Simulation summary

crystal, space group, case, theory, lowest optical phonon at the zone centre (negative if imaginary) [cm⁻¹]
Cs2CaCd2S4, C2/m, -, PBEsol, 41.46
C6H2Br2N2O, P212121, at 4 GPa, PET-OMat-S+D3(BJ) (machine-learned potential), 22.56
Mg2NiAg, Fm-3m, -, MACE-MPA-0 (machine-learned potential), 95.73
CS2, Pnma, -, r2SCAN+D3(BJ), 21.99
Zr2Sn, P4/nmm, -, PBEsol, 78.10
ordered Cd0.4Zn0.6Te, I-4m2, -, PET-OMat-S (machine-learned potential), 33.34
Ga5Te6, C2/m, -, MACE-MPA-0 (machine-learned potential), 18.86
ordered Ge0.75Si0.25, P21/m, -2% biaxial strain in the (001) plane, PBEsol, 41.50
Sn4NO, I41md, -, PBEsol, -67.54
Cd5MnPt6, Immm, -, PBEsol, 70.37
Y4SnTe4, C2/m, -, MACE-MPA-0 (machine-learned potential), 52.55
NaSbTe2, C2/c, -, MACE-MPA-0 (machine-learned potential), 27.61